Computed values

Q: What does LAK give for cobalt monogermanide [P63/mmc, #194] (remark: doubtful: it includes the strain energy of another functional's geometry)?
A: The E_f is 0.60 eV per atom.

Q: What does PBE+D3(BJ) give for ScB3N4 [P-6m2]?
A: The E_f is 0.18 eV per atom.

Task: estimate the SevenNet-l3i5 (machine-learned potential) result for YNi2P2 [I4/mmm].
Answer: E_f -1.04 eV per atom

Q: What does PBEsol+D3(BJ) give for BiSbSeTe2 [C2/m] (C2/m order with 56% unlike pairs)?
A: The E_f is -0.23 eV per atom.

Task: estimate the DFT (PBEsol) result for PbSnF2I2 [P4mm, #99] (remark: doubtful: it includes the strain energy of another functional's geometry).
Answer: E_f -1.51 eV per atom

Task: estimate the r2SCAN+rVV10 result for ordered GeS0.5Se0.5 [P4/mmm, #123] (remark: doubtful: it includes the strain energy of another functional's geometry).
Answer: E_f -0.18 eV per atom

Task: estimate the DFT (PBE) result for RuTiS4 [Cmmm, #65] (remark: doubtful: it includes the strain energy of another functional's geometry).
Answer: E_f -0.64 eV per atom

Task: estimate the r2SCAN+D3(BJ) result for tin(IV) sulfide [P42/mnm, #136] (remark: doubtful: it includes the strain energy of another functional's geometry).
Answer: E_f -0.42 eV per atom
In the lab, SnS2 (berndtite, P-3m1) shows a formation enthalpy of -153.6 kJ/mol (298 K).

Task: estimate the PBE+U result for GdBS3 [Pna21, #33].
Answer: E_f -1.51 eV per atom

Q: What does MACE-MPA-0 (machine-learned potential) give for Hf2TiSe6 [Immm] (remark: doubtful: it relaxed to a cell whose proportions differ from the given one's by over 8%)?
A: The E_f is -0.89 eV per atom.

Q: What does PW91 give for BaSrScTaO6 [P42/mmc, #131] (remark: doubtful: it includes the strain energy of another functional's geometry)?
A: The E_f is -3.34 eV per atom.

Q: What does DFT (PBE) give for Cs2AgCrCl6 [P-3m1, #164]?
A: The E_f is -1.42 eV per atom.

Task: estimate the DFT (PBE) result for Ta4CoPt6Ge2 [Pbam].
Answer: E_f -0.45 eV per atom

Q: What does DFT (PBE) give for ScGaSi2O7 [C2, #5] (remark: doubtful: it includes the strain energy of another functional's geometry)?
A: The E_f is -2.65 eV per atom.

Q: What does SCAN give for PdAl [R-3m] (remark: doubtful: it includes the strain energy of another functional's geometry)?
A: The E_f is -0.85 eV per atom.
Experiment gives PdAl (phase not stated) a formation enthalpy of -180 kJ/mol.

Q: What does WC give for GaAlNSb [Pmm2, #25] (remark: doubtful: it includes the strain energy of another functional's geometry)?
A: The E_f is -0.24 eV per atom.